* triclinic CaAs₂P (space group No. 2): r2SCAN+rVV10 heat of formation -0.69 eV atom⁻¹
* cubic AgCu₄Nd (space group No. 216): DFT (r2SCAN) heat of formation -0.18 eV atom⁻¹
* monoclinic Sn₃Ba₂O₈ (space group No. 12): r2SCAN+rVV10 heat of formation -2.35 eV atom⁻¹
* rhombohedral VF₃ (space group No. 167): r2SCAN+U heat of formation -3.19 eV atom⁻¹; vs experiment: formation enthalpy -319 kcal/mol (298 K)
* orthorhombic Sc₃As₂S (space group No. 71): DFT (r2SCAN) heat of formation -1.80 eV atom⁻¹
* Pd2Te (space group Cmc21): DFT (r2SCAN) heat of formation -0.28 eV atom⁻¹
* double perovskite CrFeLa₂O₆ (space group No. 14): r2SCAN+U heat of formation -3.02 eV atom⁻¹
* Fe5Si (space group P-3m1): DFT (r2SCAN) heat of formation -0.16 eV atom⁻¹
* orthorhombic Pb₂Pt₃Te₂ (space group No. 59): r2SCAN+rVV10 heat of formation -0.31 eV atom⁻¹
* rhombohedral AlTbH₆ (space group No. 166): DFT (r2SCAN) heat of formation -0.37 eV atom⁻¹
* γ-Ag2WO4 (space group Fd-3m): hybrid DFT (HSE06) heat of formation -1.26 eV atom⁻¹; vs experiment: Ag2WO4 (phase not stated): formation enthalpy -221.2 kcal/mol (298 K)
* Cu2HgSnSe3S (space group Cm): hybrid DFT (HSE06) heat of formation -0.40 eV atom⁻¹
* Ge3AsP2 (space group C2/m): r2SCAN+rVV10 heat of formation -0.03 eV atom⁻¹
* tetragonal In₈IrLi₂ (space group No. 123): DFT (r2SCAN) heat of formation -0.24 eV atom⁻¹
* orthorhombic Zn₂MgSe₃ (space group No. 44): DFT (r2SCAN) heat of formation -1.04 eV atom⁻¹
* monoclinic WCl₄ (space group No. 12): rev-vdW-DF2 heat of formation -1.02 eV atom⁻¹; vs experiment: formation enthalpy -106 kcal/mol (298 K)